Calculated properties

clean Cu(110), recoil ejection of Cu from the surface, Cu PKA (outermost, 7 Cu–Cu bonds to the surface), E_PKA = 4.723 eV at 0° to the outward normal, 0.72 nm² cell, 0 K, 1 trajectory | r²SCAN molecular dynamics | attractive force drawing Cu back to the surface after 14.92 fs 1.48 eV/Å | attractive force drawing Cu back to the surface after 30.73 fs 1.67 eV/Å | attractive force drawing Cu back to the surface after 45.58 fs 1.72 eV/Å | attractive force drawing Cu back to the surface after 66.41 fs 1.42 eV/Å | attractive force drawing Cu back to the surface after 87.26 fs 1.07 eV/Å | attractive force drawing Cu back to the surface after 118.49 fs 0.79 eV/Å